DFT results

[r²SCAN] Ni₇CoNb₃ in Cm, #8 (remark: doubtful: it includes the strain energy of another functional's geometry): energy of mixing from Nb3Co8 and Nb3Ni8 in the C2/m structure = 4.918 meV/atom